At the DFT (r2SCAN) level, Na<sub>2</sub>CuMgF<sub>7</sub> (Imma) shows a largest site-resolved magnetic moment of 1.19 μB, a μ_0M_s of 0.00 T and an E(lowest non-FM order) − E(FM) of -83 meV per magnetic atom.
At the DFT (r2SCAN) level, Li<sub>2</sub>Fe<sub>5</sub>S<sub>8</sub> (C2/m) shows a largest site-resolved magnetic moment of 3.53 μB, a μ_0M_s of 0.18 T, a Fermi-level spin polarization magnitude of 85 % and an E(lowest non-FM order) − E(FM) of -390 meV per magnetic atom.
According to DFT (r2SCAN), TlCrSe<sub>2</sub> (P-3m1) (remark: the magnetic order is undecided) has a largest site-resolved magnetic moment of 2.98 μB, a μ_0M_s of 0.00 T, a Fermi-level spin polarization magnitude of 0.0 % and an E(lowest non-FM order) − E(FM) of -2 meV per magnetic atom.
According to r2SCAN+rVV10, CaEuN (R3m) (remark: the magnetic order is undecided) has a largest site-resolved magnetic moment of 6.55 μB, a μ_0M_s of 0.00 T, a Fermi-level spin polarization magnitude of 0.0 % and an E(lowest non-FM order) − E(FM) of -1 meV per magnetic atom.
According to DFT (r2SCAN), wolframite-type FeNbO<sub>4</sub> has a largest site-resolved magnetic moment of 3.88 μB, a μ_0M_s of 0.00 T and an E(lowest non-FM order) − E(FM) of -28.6 meV per magnetic atom.
At the DFT (r2SCAN) level, Fe<sub>9</sub>Rh<sub>3</sub>Ir<sub>4</sub> (Pm-3m) shows a largest site-resolved magnetic moment of 3.36 μB, a μ_0M_s of 1.97 T, a Fermi-level spin polarization magnitude of 72 % and an E(lowest non-FM order) − E(FM) of 21 meV per magnetic atom.
At the DFT (r2SCAN) level, CuFeSe<sub>2</sub> (P-42m) shows a largest site-resolved magnetic moment of 3.29 μB and a μ_0M_s of 0.00 T.
At the r2SCAN+U level, Li2Lu2FeO5 (P21/m) shows a largest site-resolved magnetic moment of 3.37 μB, a μ_0M_s of 0.00 T and an E(lowest non-FM order) − E(FM) of -5 meV per magnetic atom.
At the r2SCAN+U level, AcBi2NiNpO9 (P21) shows a largest site-resolved magnetic moment of 1.64 μB, a μ_0M_s of 0.00 T and an E(lowest non-FM order) − E(FM) of -3 meV per magnetic atom.
According to DFT (r2SCAN), Ce<sub>2</sub>Ni<sub>12</sub>P<sub>7</sub> (P-6) (remark: the magnetic order is undecided) has a largest site-resolved magnetic moment of 0.31 μB, a μ_0M_s of 0.04 T and a Fermi-level spin polarization magnitude of 9 %.
According to r2SCAN+rVV10, HgFe<sub>2</sub>Se<sub>4</sub> (Pc) has a largest site-resolved magnetic moment of 3.43 μB, a μ_0M_s of 0.00 T and an E(lowest non-FM order) − E(FM) of -484 meV per magnetic atom.
At the r2SCAN+U level, Na<sub>3</sub>Fe<sub>4</sub>O<sub>8</sub> (C2/m) (remark: the magnetic order is undecided) shows a largest site-resolved magnetic moment of 4.00 μB, a μ_0M_s of 0.76 T and an E(lowest non-FM order) − E(FM) of -23 meV per magnetic atom.
At the r2SCAN+U level, K<sub>4</sub>MnMo<sub>3</sub>O<sub>12</sub> (P-1) shows a largest site-resolved magnetic moment of 4.10 μB, a μ_0M_s of 0.00 T and an E(lowest non-FM order) − E(FM) of -5 meV per magnetic atom.
According to r2SCAN+U, CrCl (P4/nmm) has a largest site-resolved magnetic moment of 3.99 μB, a μ_0M_s of 0.00 T and an E(lowest non-FM order) − E(FM) of -174 meV per magnetic atom.
According to DFT (PBE), Na3CrO4 (Pmn21) has a largest site-resolved magnetic moment of 0.73 μB, a μ_0M_s of 0.10 T, a Fermi-level spin polarization magnitude of 100 % and an E(lowest non-FM order) − E(FM) of 6 meV per magnetic atom.
According to DFT (r2SCAN), BaLaFe2O6 (P4/mmm) has a largest site-resolved magnetic moment of 3.47 μB, a μ_0M_s of 0.00 T, a Fermi-level spin polarization magnitude of 0.0 % and an E(lowest non-FM order) − E(FM) of -34 meV per magnetic atom.